Calculated properties

With rev-vdW-DF2, we obtain for the band of the bend of OH bonded to two Hf (the higher in wavenumber of 2 such; 2 modes per cell) at the reacting site before the step OH* + EtSH → SEt* + H2O on OH-covered monoclinic HfO₂(1̄11) (2.3 terminal OH nm⁻², 2.3 bridging OH nm⁻²) (1.3 nm² surface cell) (remark: such values missed their lab check in r2SCAN+rVV10) a mean harmonic wavenumber weighted by IR intensity of 1075 cm-1.

With r²SCAN, we obtain for the oxygen interstitial in TaC in No. 225 (H₂O and H₂ partial pressures of 1 bar each, compound formation neglected) (remark: not checked against measurements) a log₁₀ solubility of O (O/host atomic ratio) at 100 °C of -60.1, a log₁₀ solubility of O (O/host atomic ratio) at 400 °C of -34.2 and a log₁₀ solubility of O (O/host atomic ratio) at 800 °C of -22.0.

Calculations on a C atom (in C2H6N; bonded to 3 H and N; one of 2 alike) of reacted Ta(NMe2)5 (split into C8H24N4Ta (on O) and C2H6N (on Si)) on dried a-SiO₂ slab with a free OH coverage of 1.4 nm⁻² and strained Si exposed at the surface (surface concentration Γ = 0.69 nm⁻²) with r²SCAN ΔSCF on r²SCAN+rVV10 geometries (remark: not checked against measurements; one small patch, and a learned potential made the glass; the surface is metastable, as it has a lower form; other products may be lower) yield a core-level C 1s binding-energy shift (relative to C bonded to 3 H and N in gaseous Ta(NMe2)5) of 1.02 eV, an initial-state part of the C 1s shift (relative to C bonded to 3 H and N in gaseous Ta(NMe2)5) of 1.40 eV and a final-state (screening) part of the C 1s shift (relative to C bonded to 3 H and N in gaseous Ta(NMe2)5) of -0.38 eV.

Calculations on the gas-phase dissociative electron attachment e⁻ + GeCl3(NEt2) → GeCl2(NEt2)⁻ + Cl with PBE0-D3(BJ)//ωB97X-D3(BJ) (remark: not checked against measurements) yield a 0 K thermochemical threshold energy of 0.80 eV.

With LAK on r²SCAN geometries, we obtain for an In atom (neighbours O at 2.04, 2.09, 2.10, 2.18 and 2.33 Å; nearest metal Ga at 2.98 Å; 4.19 Å from the defect) at an O vacancy (charge +1; the missing O was bonded to 2 In and 1 Ga; nearest metals Ga at 2.0 Å, In at 2.3 Å, In at 2.6 Å, Zn at 2.8 Å and In at 3.1 Å) in a-InGaZnO₄ model prepared by cooling at 270 K/ps (remark: not checked against measurements; a learned potential made the glass; the isotropic part lacks core polarization; this form is never the stable one in HSE06) an isotropic hyperfine constant A_iso of ¹¹⁵In of 132 MHz, a ¹¹⁵In A-tensor principal value (smallest by absolute value) of 129 MHz, an intermediate-magnitude principal value of the ¹¹⁵In hyperfine tensor of 130 MHz and a principal ¹¹⁵In hyperfine coupling constant of greatest magnitude of 136 MHz.

With optB88-vdW//rev-vdW-DF2, we obtain for Zn–F bond scission of ZnF* to Zn* + F* over Ir(111) (remark: this method puts whole depositions too far uphill) a ΔEr (each adsorbed species calculated separately) of 0.74 eV.

With rev-vdW-DF2, we obtain for the band of the symmetric Si-H stretch of SiH3 bonded to Ge (one mode per cell) at the reacting site after the step SiH4(g) → SiH3* + H* (at the two atoms of one dimer (bare Ge and bare Ge)) on Si(001)-(2×1):H surface (termination intact outside the sites involved) (2.4 nm² surface cell) (remark: the product may have lower forms) a vibrational frequency in the harmonic approximation of 2130 cm-1.

Calculations on the reaction triazole → C2H3N3* (with its ring open; triazole = 1,2,4-triazole) on clean Cu(111) (surface cell area 0.88 nm²) with optB88-vdW//r²SCAN+rVV10 (remark: not checked against measurements) yield a reaction energy before product desorption, relative to the separated reactants, with the surface annealed of -0.91 eV.

Calculations on an O atom (bonded to 2 Si at 1.61 to 1.67 Å with an angle of 141°; 3.3 Å from the defect's centre; 0.6 Å into the amorphous SiO2 from the Si/SiO2 interface at the channel's lower face) at a Si dangling bond (backed by three Si, a centre of the Pb family) (charge -1; 0.6 Å into the Si from the Si/SiO2 interface at the channel's lower face) in a stack of HfO₂/SiO₂ (IL)/Si(110) with HSE06 ΔSCF (remark: atoms' shifts narrowly missed their lab check; one small model of the interface) yield an O 1s core-level shift (CLS) referenced to the mean binding energy within the a-SiO₂ on the channel's upper side in the absence of the defect of -1.30 eV.

Calculations on Zr(NEt2)4 adsorbed on hydroxylated α-Al2O3(0001), with 15.3 bridging OH per nm² (0.73 intact molecules per nm²) with r²SCAN+rVV10 (remark: not checked against measurements) yield an E_ads (negative for stable adsorption) of -1.21 eV.

With r²SCAN, we obtain for a carbon dopant on a nitrogen site in β-Si₃N₄ in No. 176 (charge +1, on the N site with 3 Si at 1.73 Å, atom: C with 1 N at 1.73 Å and 3 Si at 1.90 Å, part of the defect) a net Bader charge on C in the ground state of -1.79 e.

Calculations on Ni(CH3CH(CH2)CH3)Cl adsorbed on Al/Ni-terminated NiAl(110) with rev-vdW-DF2 yield a Ni–Cl bond length in the adsorbate of 2.19 Å.

With harmonic transition-state theory on optB88-vdW//rev-vdW-DF2, we obtain for CH₂NH₂* → CH₂NH* + H* on Ru(101̄1) (remark: the same calculation in rev-vdW-DF2 missed its lab check on barriers) a log₁₀ of the forward rate constant kf (s⁻¹) at 200 °C of 5.6, a log₁₀ of the forward rate constant kf (s⁻¹) at 300 °C of 6.8, a log₁₀ of the forward rate constant kf (s⁻¹) at 400 °C of 7.7 and a log₁₀(k_−1/s⁻¹), reverse step, per site with θ = 1 for each reacting adsorbate, T = 300 °C of 0.9.

With r²SCAN+rVV10, we obtain for SiMe3(NHSiMe3) adsorbed on a free monolayer of MoS2, with one top S in 16 missing (coverage 0.72 per nm², intact) a shortest nonbonded H···S distance between adsorbate H and surface S of 2.84 Å.

Calculations on an O atom (neighbours In at 2.06 Å (which has 5 O), In at 2.15 Å (6 O), In at 2.17 Å (5 O)) in amorphous In₂O₃ (a-In₂O₃) (sample 4, generated by quenching, no defect introduced, smeared by 1 eV, energy axis anchored to the peak position measured for ZnO) with r²SCAN with a full core hole (remark: such values missed their lab check; a learned potential made the glass) yield an O K-edge onset energy (σ = 0.25 Mb) of 530.65 eV, an O K-edge absorption centroid position in the 528–548 eV window of 538.35 eV, a position of the 1st of 4 absorption peaks at the O K edge of 532.6 eV, an O K-edge absorption peak energy (2nd of 4 peaks) of 536.8 eV, an oxygen K-edge NEXAFS peak position (3rd peak out of 4) of 541.7 eV and a photon energy of the 4th of 4 absorption maxima at the oxygen K edge of 546.5 eV.

Calculations on layered hexagonal AlN alloyed with In (8.33% of the cation sublattice), flat layers imposed (epitaxial constraint: wurtzite-phase (0001), biaxial strain -2%, single quasirandom configuration, Al₄₄In₄N₄₈) with r²SCAN+rVV10 (remark: not checked against measurements) yield an energy relative to the wurtzite film of 641.5 meV per formula unit.